Calculated properties

DFT (r2SCAN) predicts that Ca2ScRuO6 (P2_1/c, no. 14) has an average volume per atom of 11.8 Å^3/atom.
DFT (r2SCAN) predicts that Gd3YO6 (Ia-3, no. 206) has an average volume per atom of 15.6 Å^3/atom.